Calculated properties

Task: estimate the r²SCAN+U result for SrVMoO6 (space group No. 1) (absolute temperature 600 K).
Answer: phonon frequency below which 50% of the heat is carried 57 cm⁻¹ and phonon frequency below which 90% of the heat is carried 219 cm⁻¹

Q: What does r2SCAN meta-GGA give for Cs2PtC2 (space group No. 164) (absolute temperature 600 K)?
A: The phonon frequency below which 50% of the heat is carried is 91 cm⁻¹ and the phonon frequency below which 90% of the heat is carried is 409 cm⁻¹.

Task: estimate the r2SCAN meta-GGA result for ZnS (space group No. 156) (absolute temperature 600 K).
Answer: phonon frequency below which 50% of the heat is carried 62 cm⁻¹ and phonon frequency below which 90% of the heat is carried 115 cm⁻¹

Q: What does r2SCAN meta-GGA give for Mg4B2S6O25 (space group P-3) (at 600 K)?
A: The phonon frequency below which 50% of the heat is carried is 57 cm⁻¹ and the phonon frequency below which 90% of the heat is carried is 190 cm⁻¹.